Computed values

When the reaction O-H* + MoO2Cl2 → O-MoO2Cl* + HCl at a full inhibitor layer of bis(dimethylamino)dimethylsilane (bound by SiMe2(NMe2)2 + H* → SiC4H12N* + C2H7N; 1.7 per nm²), less one molecule per cell, on non-crystalline HfO2 with 6.7 surface OH groups per square nanometer (cell footprint 1.19 nm², gas pressure set to 10 Pa) is calculated with transition-state theory on HSE06-D3(BJ)//r²SCAN+rVV10 (remark: not checked against measurements; a lower path may exist; from a constrained structure, not a true saddle; includes a rearrangement of the surface; one patch of a glass that a learned potential made; the top may be a constrained point on the way into the layer; with estimated vibrations), the Arrhenius activation energy for reaction from the adsorbed state (400 °C) is 0.76 eV, the log10[k(400 °C)/s⁻¹] for the adsorbed precursor state reacting is 7.5, the log10(k_rev/s⁻¹) at 400 °C is 8.9 and the log10 of the probability of reaction per gas-surface collision at 400 °C is 0.0.

When the reaction Hf(NMe2)4 → C8H23HfN4* + H* (by C-H scission; Hf(NMe2)4 = tetrakis(dimethylamido)hafnium) at a full inhibitor layer of phenylphosphonic acid (bound by PhPO3H2 → PC6H6O3* + ½ H2; 2.0 per nm²), less one molecule per cell, on bare W(110) (1.48 nm² cell, gas at 10 Pa) is calculated with transition-state theory on rev-vdW-DF2//r²SCAN+rVV10 (remark: not checked against measurements; with estimated vibrations), the Arrhenius activation energy for reaction from the adsorbed state (250 °C) is 0.28 eV, the log10[k(250 °C)/s⁻¹] for the adsorbed precursor state reacting is 10.4, the log10(k_rev/s⁻¹) at 250 °C is 7.0 and the log10 of the probability of reaction per gas-surface collision at 250 °C is 0.0.

When the reaction [C2H3O2]* + Mo(CO)6 → [C2H3O2]Mo(CO)5* + CO at a full inhibitor layer of acetic acid (bound by AcOH → C2H3O2* + ½ H2; 5.6 per nm²), less one molecule per cell, on clean TiN(100) (cell footprint 1.78 nm², gas pressure set to 10 Pa) is calculated with transition-state theory on r²SCAN+rVV10 (remark: not checked against measurements; an upper limit; with estimated vibrations), the Arrhenius activation energy for reaction from the adsorbed state (250 °C) is 1.53 eV, the log10 of the first-order pre-exponential factor for reaction of the adsorbed species in s⁻¹ at 250 °C is 13.1, the log10[k(250 °C)/s⁻¹] for the adsorbed precursor state reacting is -1.6 and the log10 of the probability of reaction per gas-surface collision at 250 °C is -11.9.

When the reaction O-H* + HfCl4 → O-HfCl3* + HCl at a full inhibitor layer of (tert-butyl)(dimethylamino)dimethylsilane (bound by SiMe2(tBu)(NMe2) + H* → SiC6H15* + C2H7N; 2.1 per nm²), less one molecule per cell, on non-crystalline SiO2 with 4.1 surface OH groups per square nanometer (cell footprint 1.45 nm², gas pressure set to 10 Pa) is calculated with transition-state theory on ωB97M-V//r²SCAN+rVV10 (remark: not checked against measurements; one patch of a glass that a learned potential made; the slab has a lower form; with estimated vibrations), the Arrhenius activation energy for reaction from the adsorbed state (250 °C) is 0.62 eV, the log10[k(250 °C)/s⁻¹] for the adsorbed precursor state reacting is 7.1, the log10(k_rev/s⁻¹) at 250 °C is 10.6 and the log10 of the probability of reaction per gas-surface collision at 250 °C is 0.0.

We ran transition-state theory on r²SCAN+rVV10 on the reaction Ru(acac)3 → C15H20O6Ru* + H* (by C-H scission; Ru(acac)3 = tris(acetylacetonato)ruthenium) at a full inhibitor layer of bis(dimethylamino)dimethylsilane (bound by SiMe2(NMe2)2 → SiC6H17N2* + ½ H2; 1.9 per nm²), less one molecule per cell, on clean (0001) facet of Ru (cell footprint 1.57 nm², gas pressure set to 10 Pa) (remark: not checked against measurements; from a constrained structure, not a true saddle; the top may be a constrained point on the way into the layer; with estimated vibrations) and found that its Arrhenius activation energy for reaction from the adsorbed state (250 °C) is 0.84 eV, its log10 of the first-order pre-exponential factor for reaction of the adsorbed species in s⁻¹ at 250 °C is 12.1, its log10[k(250 °C)/s⁻¹] for the adsorbed precursor state reacting is 4.0, its log10(k_rev/s⁻¹) at 250 °C is -5.3 and its log10 of the probability of reaction per gas-surface collision at 250 °C is -3.8.

When the reaction [C3H3N2]* + Ru(tmm)(CO)3 → [C3H3N2]Ru(tmm)(CO)2* + CO (Ru(tmm)(CO)3 = tricarbonyl(trimethylenemethane)ruthenium) at a full inhibitor layer of imidazole (bound by imidazole → C3H3N2* + ½ H2; 6.1 per nm²) on clean (111) facet of Cu (cell footprint 1.48 nm², gas pressure set to 10 Pa) is calculated with transition-state theory on optB88-vdW//r²SCAN+rVV10 (remark: not checked against measurements; from a constrained structure, not a true saddle; with estimated vibrations), the Arrhenius activation energy for reaction from the adsorbed state (250 °C) is 2.87 eV, the log10[k(250 °C)/s⁻¹] for the adsorbed precursor state reacting is -15.1 and the log10 of the probability of reaction per gas-surface collision at 250 °C is -28.3.

We ran transition-state theory on r²SCAN+rVV10 on the reaction SiCl4 → SiCl3* + Cl* on clean Si0.5Ge0.5(100)-p(2×2) with buckled dimers (cell footprint 1.22 nm², gas pressure set to 10 Pa) (remark: this method missed its lab check on sticking probabilities; a lower path may exist; one random arrangement of the alloy; the saddle covers only part of the step) and found that its Arrhenius activation energy for reaction from the adsorbed state (250 °C) is 0.42 eV and its log10 of the first-order pre-exponential factor for reaction of the adsorbed species in s⁻¹ at 250 °C is 12.1.